Computed values

formula, space group, system, functional, result
intermetallic CrRh5, No. 123, uniaxial [100] strain of -2.4%, r²SCAN, length of lattice vector c 11.39 angstrom; mass per unit volume 11.87 g/cm³; mean distance to the closest neighbouring atom 2.584 angstrom; smallest first-neighbour distance of chromium 2.563 angstrom; d_max from Cr to its first coordination shell 2.673 angstrom; average Poisson strain 0.583 %
Mn5HgS4Se2, P3m1, -, GGA-PBEsol, total magnetic moment per atom 2.05 μ_B/atom
intermetallic Cr2NiSn3, No. 65, -, HSE, total magnetic moment per atom 1.29 μ_B/atom
intermetallic MnNi5Ag6, No. 71, -, r²SCAN, total magnetic moment per atom 0.53 μ_B/atom
intermetallic CoPd2, No. 71, ferromagnetic alignment, r²SCAN, density of states within about 0.4 eV of the Fermi energy 0.761 states/eV per atom; spin polarization around the Fermi energy -68.44 %; maximum site-projected spin moment 2.301 Bohr magnetons
CdHg3S4, Amm2, -, r²SCAN, volume per atom 26.0 Å3/atom
NbV2Pb6, C222, -, revTPSS, density of states within about 0.2 eV of the Fermi energy 0.745 states/eV per atom; spin polarization around the Fermi energy 6.30 %; maximum site-projected spin moment 2.271 Bohr magnetons
intermetallic Ca2Au2Ga3Al, No. 8, -, GGA-PBEsol, volume per atom 19.4 Å3/atom
PtNb2S4Se2, No. 12, -2.4% biaxial strain parallel to (010), SOGGA11, density of states within about 0.2 eV of the Fermi energy 0.171 states/eV per atom
Zr4TiSe5 (zirconium titanium selenide), No. 12, -, GGA-PBEsol, density of states within about 0.2 eV of the Fermi energy 0.536 states/eV per atom
intermetallic AlYMg2, No. 225, -, HSE, calculated bandgap energy 0.00 eV
Ni2Cu7, Immm, -, r²SCAN, density of states within about 0.2 eV of the Fermi energy 0.666 states/eV per atom; arithmetic mean of the Voigt and Reuss shear moduli 63.77 GPa; E_VRH 170.8 GPa; Voigt-Reuss-Hill Poisson ratio ν_VRH 0.340; longitudinal sound velocity vl (polycrystalline) 5.316 km/s; transverse wave speed cT in a polycrystalline solid 2.620 km/s
ScHfTaO6 (scandium hafnium tantalum oxide), No. 163, -, rev-vdW-DF2, calculated Eg (direct) 3.797 eV
CeCuHf2N4 (cerium copper hafnium nitride), No. 63, +0.8% biaxial strain parallel to (001), GGA-PBEsol, volume per atom 12.1 Å3/atom
C5FeO5, No. 15, 2 GPa, HSE06+D3, d_max from C to its first coordination shell 1.146 angstrom; dilatation ΔV/V -12.91 %
Na9AsTe3, No. 221, -, PET-OMat-S (machine-learned potential), longitudinal sound velocity vl (polycrystalline) 3.490 km/s; transverse wave speed cT in a polycrystalline solid 2.007 km/s; elastic-constant Debye temperature TD 213.8 K